First-principles data

compound & space group & case & theory & remark & result \\
\hline
LiVWS4 & Pmma & - & r2SCAN+rVV10 with independent particles and HSE06's gap, at long wavelengths & - & long-wavelength birefringence in the independent-particle approximation 0.944; index of refraction n(λ → ∞) at the independent-particle level 3.45 \\
(12-32) Nb19Ge5 surface & P-3 & - & r2SCAN & - & E_surf 2.18 J m-2 \\
Co2Al5 & P63/mmc & - & r2SCAN & - & r2SCAN resistivity of a square wire of width 8 nm at room temperature, including any spin-orbit correction 58.1 μΩ cm; electron transport relaxation time τtr at room temperature (Drude model, r2SCAN, incl. any SOC correction) 47.8 fs; electrical resistivity due to phonon scattering at 77 K in the Ziman approximation, using r2SCAN with any correction for spin-orbit interaction 1.81 μΩ cm; Drude plasma energy at the r2SCAN level, with any correction for the spin-orbit interaction 2.26 eV; temperature coefficient of resistivity (TCR) due to electron-phonon scattering at room temperature 0.403 % per K; ρ_max/ρ_min over directions (r2SCAN, SOC-corrected where applicable) 2.06 \\
Ca4CrV3O12 & P-1 & - & r2SCAN+U & without LO-TO splitting & highest Γ-point phonon frequency 773 cm-1 \\
VCr2MnAl & R3m & - & r2SCAN & - & bulk modulus B0 109 GPa \\
Y2O2S & P63/mmc & - & r2SCAN & - & modulus of elasticity in shear 67 GPa; Young's modulus 170 GPa \\
Er3Si5 & P-62m & - & r2SCAN+rVV10 & - & signed spin polarisation of the current (majority +, minority −) 0.00 %; root-mean-square Fermi speed ⟨v_F²⟩^(1/2) 5.53 10⁵ m/s; smallest unscreened plasma frequency for any polarisation direction 3.37 eV; ρ × λ 24.1 10⁻¹⁶ Ω m²; minimum ρλ over the transport axes 20.2 10⁻¹⁶ Ω m²; ρ × λ (worst-case axis) 26.7 10⁻¹⁶ Ω m² \\
(101) Sr2Pd surface & Pnma & - & r2SCAN & - & E_surf 0.40 J m-2 \\
Nb3As2Te & P-6m2 & - & r2SCAN & - & formation energy per atom -0.59 eV/atom \\
Li2LaScCd2Sb2As2 & P-3m1 & temperature: 300, bands: hse06, doping: 20 & Boltzmann transport at a constant relaxation time (r2SCAN's bands fitted to HSE06's, with spin-orbit coupling) & - & Seebeck coefficient at room temperature and an electron concentration of 10²⁰ cm⁻³ in the constant relaxation time approximation -214 μV/K; electron m*_cond at n = 10²⁰ cm⁻³ and 300 K 0.62 m_0; Fermi surface complexity factor at room temperature for an electron concentration of 10²⁰ cm⁻³ 7.4; (S²σ)_max for electron doping (CRTA, τ = 10 fs, T = 300 K) 25.4 μW/(cm K²); (S²σ)_max for electron doping along the highest-PF axis (CRTA, τ = 10 fs, T = 300 K) 35.8 μW/(cm K²); n-type power factor anisotropy at room temperature (best-axis peak over worst-axis value at the same doping) 7.1 \\
ScNi2B2C & Cmcm & - & r2SCAN & - & bulk modulus B0 191 GPa \\
Sr2AlTa3O11 & R-3c & - & r2SCAN & - & magnetic moment per atom 0.00 μ_B/atom \\